Calculated properties

According to r2SCAN+rVV10, monoclinic AuGaSe2 in Cc, No. 9 (absolute temperature 300 K) has a lattice contribution to the thermal conductivity parallel to a of 1.4 W/m-K, a b-axis lattice thermal conductivity of 0.89 W/m-K and a κL along c of 0.96 W/m-K.
According to r2SCAN+rVV10, Sr3As4 in Fdd2 (at 300 K) has a lattice contribution to the thermal conductivity parallel to a of 2.0 W/m-K, a b-axis lattice thermal conductivity of 1.7 W/m-K and a κL along c of 1.9 W/m-K.
According to r²SCAN, tetragonal YZnSbO in P4/nmm, No. 129 (absolute temperature 300 K) has a κph of 2.7 W/m-K, a phonon thermal conductivity of the isotopically pure crystal of 2.7 W/m-K, a polycrystalline lattice thermal conductivity (100 nm grain size) of 2.1 W/m-K, a phonon thermal diffusivity of 1.4 mm²/s, a volumetric specific heat at constant volume of 1.93 MJ/(m³ K) and a heat-capacity-weighted phonon–phonon linewidth in per cent of frequency of 3.4.
According to r2SCAN+rVV10, monoclinic CdSbP in C2, No. 5 (absolute temperature 600 K) has a κph of 1.2 W/m-K, a phonon thermal conductivity of the isotopically pure crystal of 1.2 W/m-K, a polycrystalline lattice thermal conductivity (100 nm grain size) of 0.90 W/m-K, a phonon thermal diffusivity of 0.80 mm²/s, a volumetric specific heat at constant volume of 1.55 MJ/(m³ K) and a heat-capacity-weighted phonon–phonon linewidth in per cent of frequency of 5.2.
According to r2SCAN+rVV10, monoclinic KYGeS4 in P21, No. 4 (absolute temperature 300 K) has a κph of 1.2 W/m-K, a phonon thermal conductivity of the isotopically pure crystal of 1.2 W/m-K, a polycrystalline lattice thermal conductivity (100 nm grain size) of 0.96 W/m-K, a phonon thermal diffusivity of 0.78 mm²/s, a volumetric specific heat at constant volume of 1.52 MJ/(m³ K) and a heat-capacity-weighted phonon–phonon linewidth in per cent of frequency of 2.8.
According to r²SCAN, KNa2P3O9 in P-1 (at 300 K) has a κph of 1.1 W/m-K, a phonon thermal conductivity of the isotopically pure crystal of 1.1 W/m-K, a polycrystalline lattice thermal conductivity (100 nm grain size) of 0.96 W/m-K, a phonon thermal diffusivity of 0.51 mm²/s, a volumetric specific heat at constant volume of 2.12 MJ/(m³ K) and a heat-capacity-weighted phonon–phonon linewidth in per cent of frequency of 4.4.
According to r²SCAN, CuPdP2O7 in C2/c (at 600 K) has a κph of 2.4 W/m-K, a phonon thermal conductivity of the isotopically pure crystal of 2.4 W/m-K, a polycrystalline lattice thermal conductivity (100 nm grain size) of 2.1 W/m-K, a phonon thermal diffusivity of 0.82 mm²/s, a volumetric specific heat at constant volume of 2.94 MJ/(m³ K) and a heat-capacity-weighted phonon–phonon linewidth in per cent of frequency of 3.8.
At the r²SCAN level, rhombohedral YCu3S3 in R-3, No. 148 (absolute temperature 300 K) shows a κph of 1.2 W/m-K, a phonon thermal conductivity of the isotopically pure crystal of 1.3 W/m-K, a polycrystalline lattice thermal conductivity (100 nm grain size) of 1.0 W/m-K, a phonon thermal diffusivity of 0.57 mm²/s, a volumetric specific heat at constant volume of 2.20 MJ/(m³ K) and a heat-capacity-weighted phonon–phonon linewidth in per cent of frequency of 5.4.
At the r2SCAN+rVV10 level, monoclinic Sr4PbI4 in C2/m, No. 12 (absolute temperature 300 K) shows a κph of 0.98 W/m-K, a phonon thermal conductivity of the isotopically pure crystal of 0.98 W/m-K, a polycrystalline lattice thermal conductivity (100 nm grain size) of 0.73 W/m-K, a phonon thermal diffusivity of 1.0 mm²/s, a volumetric specific heat at constant volume of 0.96 MJ/(m³ K) and a heat-capacity-weighted phonon–phonon linewidth in per cent of frequency of 3.1.
At the r²SCAN level, orthorhombic YMgCrS4 in Imma, No. 74 (absolute temperature 600 K) shows a lattice contribution to the thermal conductivity parallel to a of 4.3 W/m-K, a b-axis lattice thermal conductivity of 4.3 W/m-K and a κL along c of 3.7 W/m-K.
At the r²SCAN level, monoclinic Sc2S3 in C2/m, No. 12 (absolute temperature 600 K) shows a κph of 2.7 W/m-K, a phonon thermal conductivity of the isotopically pure crystal of 2.7 W/m-K, a polycrystalline lattice thermal conductivity (100 nm grain size) of 2.1 W/m-K, a phonon thermal diffusivity of 1.4 mm²/s, a volumetric specific heat at constant volume of 1.89 MJ/(m³ K) and a heat-capacity-weighted phonon–phonon linewidth in per cent of frequency of 3.2.
At the r²SCAN level, trigonal SrZn2As2 in P-3m1, No. 164 (absolute temperature 300 K) shows a lattice contribution to the thermal conductivity parallel to a of 5.9 W/m-K, a b-axis lattice thermal conductivity of 5.9 W/m-K and a κL along c of 3.3 W/m-K.
According to r²SCAN, orthorhombic NaGe2N3 in Cmc21, No. 36 (absolute temperature 600 K) has a κph of 13 W/m-K, a phonon thermal conductivity of the isotopically pure crystal of 13 W/m-K, a polycrystalline lattice thermal conductivity (100 nm grain size) of 7.7 W/m-K, a phonon thermal diffusivity of 4.3 mm²/s, a volumetric specific heat at constant volume of 3.06 MJ/(m³ K) and a heat-capacity-weighted phonon–phonon linewidth in per cent of frequency of 1.7.
According to r2SCAN+rVV10, monoclinic CaSc2Se4 in P2/m, No. 10 (absolute temperature 300 K) has a κph of 5.9 W/m-K, a phonon thermal conductivity of the isotopically pure crystal of 6.1 W/m-K, a polycrystalline lattice thermal conductivity (100 nm grain size) of 4.3 W/m-K, a phonon thermal diffusivity of 3.8 mm²/s, a volumetric specific heat at constant volume of 1.56 MJ/(m³ K) and a heat-capacity-weighted phonon–phonon linewidth in per cent of frequency of 1.3.
According to r²SCAN, monoclinic SrHg2O2Cl2 in P21/c, No. 14 (absolute temperature 300 K) has a lattice contribution to the thermal conductivity parallel to a of 1.1 W/m-K, a b-axis lattice thermal conductivity of 1.1 W/m-K and a κL along c of 1.0 W/m-K.
At the r²SCAN level, orthorhombic SrNiC2 in Amm2, No. 38 (absolute temperature 300 K) shows a κph of 16 W/m-K, a phonon thermal conductivity of the isotopically pure crystal of 16 W/m-K, a polycrystalline lattice thermal conductivity (100 nm grain size) of 9.6 W/m-K, a phonon thermal diffusivity of 6.9 mm²/s, a volumetric specific heat at constant volume of 2.26 MJ/(m³ K) and a heat-capacity-weighted phonon–phonon linewidth in per cent of frequency of 1.1.